First-principles data

Formula; Case; Functional; Remark; Result
reaction TiCpCl3* → Ti(cyclo[CCHCHCHCH])Cl3* + H* on Si-terminated C54-TiSi2(111) precovered with 3.7 N(CH3)2 per nm²; slab area 1.36 × 10⁻¹⁴ cm² per cell; r²SCAN+rVV10//rev-vdW-DF2; "the same calculation in rev-vdW-DF2 missed its lab check on clean surfaces' barriers; the layer rearranges into a higher form than its reference, and a lower one may exist"; "activation barrier from the adsorbed reactant 2.17 eV; energy of the transition state relative to the gas-phase reactant 1.46 eV; energy of the transition state less that on the clean surface, both relative to the gas 1.04 eV"
reaction Ru(chd)(CO)3* → Ru(CO)3* + chd* on Ru(0001) precovered with 3.8 CO per nm²; 1.59 nm² cell, chd: 1,3-cyclohexadiene; RPBE//rev-vdW-DF2; only an estimate, as no saddle converged; "activation barrier from the adsorbed reactant 2.37 eV; energy of the transition state relative to the gas-phase reactant 1.56 eV"
dissociation of cyclo[CH2CH2CHCHCH]* into CpH* and H* on the Ir(100) surface; -; optB88-vdW//rev-vdW-DF2; the same calculation in rev-vdW-DF2 missed its lab check; activation barrier from the adsorbed reactant 0.19 eV
the reaction N2O* → NO* + N* on Rh(111) precovered with 6.0 Cl per nm²; 1.01 nm² cell; optB88-vdW//rev-vdW-DF2; "the same calculation in rev-vdW-DF2 missed its lab check on clean surfaces' barriers; the barrier may be too high, as the path starts above the reactants' lowest state"; "activation barrier from the adsorbed reactant 0.66 eV; reverse activation barrier from the separately adsorbed products 1.57 eV; energy of the transition state relative to the gas-phase reactant 0.09 eV; energy of the transition state less that on the clean surface, both relative to the gas 0.46 eV"
the reaction CHNH2* → NH2* + CH* on Al-terminated D023-ZrAl3(110); -; rev-vdW-DF2; this method missed its lab check; activation barrier from the adsorbed reactant 0.73 eV
the reaction H2* → 2 H* on Al-terminated NiAl(100); -; rev-vdW-DF2; this method missed its lab check; "activation barrier from the adsorbed reactant 0.20 eV; energy of the transition state relative to the gas-phase reactant 0.16 eV"
the reaction SiH3CH3* → CH3* + SiH3* on Si-terminated MnP-type RhSi(011) (axes b < a < c) precovered with 8.8 Cl per nm²; 1.58 nm² cell; rev-vdW-DF2; "this method missed its lab check on clean surfaces' barriers; a pose with a barely broken bond is lower; an adsorbed state may be short-lived; the saddle has no imaginary mode on a rigid slab"; activation barrier from the adsorbed reactant 0.79 eV
Ru(OH)* dissociation to RuO* + H* on the RuAl(110) surface exposing both Al and Ru; -; RPBE//rev-vdW-DF2; -; activation barrier from the adsorbed reactant 1.21 eV